DFT results

When AgBiCdSe3 in C2/m, monoclinic is calculated with r²SCAN+rVV10, the energy of formation is -0.4 eV per atom.
When K3RhSn in P4/nmm, tetragonal is calculated with PBEsol, the energy of formation is -0.2 eV per atom.
When AlBO3 in R-3c, rhombohedral is calculated with r2SCAN, the energy of formation is -2.0 eV per atom.
We ran r²SCAN+rVV10 on Li2CeBr2Cl4 in C2/m and found that its energy of formation is -2.0 eV per atom.
We ran PBEsol on SrHg2Tl in Fm-3m and found that its energy of formation is -0.4 eV per atom.
As measured, LiNO2 (phase not stated) has a formation enthalpy of -372.4 kJ/mol, or -0.9649 eV/atom (298 K). We ran r2SCAN on LiNO2 in Imm2, orthorhombic and found that its energy of formation is -0.9 eV per atom.
We ran PBE on Hf2Ir2GeTe in P-4m2, tetragonal and found that its energy of formation is -0.8 eV per atom.
When LiCu5I6 in P3m1, trigonal is calculated with r²SCAN+D4, the energy of formation is -0.4 eV per atom.